Q: What does HSE06@PBE give for the (11-20) face of trigonal Ga3P2As in P3m1 (film thickness 3.9 Å)?
A: The electron affinity is 3.42 eV.

Q: What does EAM (force field) give for orthorhombic CoNiCu2 in Pmmm?
A: The volume is 11.4 Å³/atom.

Q: What does r²SCAN+SOC give for tetragonal YThN2 in P4/mmm?
A: The density of states within about 0.4 eV of the Fermi level is 0.256 states/eV per atom and the energy of mixing from ThN and YN in the Fm-3m structure is 22.31 meV/atom.

Task: estimate the HSE06@PBE result for a sheet of trigonal MoSeTe in P-3m1 (1L).
Answer: calculated smallest direct gap 1.976 eV

Task: estimate the HSE06@PBE result for monoclinic Cd5Se2Te3 in Cm.
Answer: calculated widest gap near the Fermi level 1.253 eV and calculated gap between filled and empty levels 1.253 eV
Experiment gives CdSe0.4Te0.6 (alloy) a band gap of 1.32 eV (minimum of gap versus composition).

Task: estimate the WC result for rhombohedral ZrTi4N5 in R-3m.
Answer: density of states within about 0.4 eV of the Fermi level 0.382 states/eV per atom

Task: estimate the PBE result for the (100) face of tetragonal HfCoNiSi2 in I-4m2 (film thickness 7.4 Å).
Answer: work function 4.43 eV

Q: What does LDA give for the (100) face of monoclinic InAlO3 in C2/m (film thickness 6.4 Å)?
A: The electron affinity is 4.72 eV.